hexagonal GaN (P63mc, #186), Ga knock-on, one trajectory in a 192-atom wurtzite supercell at 0 K, primary knock-on atom bound to 4 N and given 74 eV of kinetic energy, impulse approx. 3° from [11-20] and 33° from aiming at a bonded neighbour, launch line offset 0.2 Å from the Ga atom 3.2 Å ahead / r2SCAN molecular dynamics / final N_vac(Ga): 0.00 / final N_vac(N): 1 / number of displaced atoms remaining (interstitial, off-site or antisite): 2 / N_repl (same-species replacements): 0.00 / final distance of the primary recoil atom from its original lattice site: 0.0 Å